{"compound": "cubic Cr(110) on top of tetragonal ZrO₂(100)", "method": "r²SCAN+rVV10", "shortest distance across the interface [Å]": 2.05, "dipole-induced potential shift at the interface [eV]": 2.70}
{"compound": "hexagonal Tl(10-11) on top of rhombohedral CdCl₂(0001)", "method": "r²SCAN+rVV10", "shortest distance across the interface [Å]": 3.46, "dipole-induced potential shift at the interface [eV]": -0.505}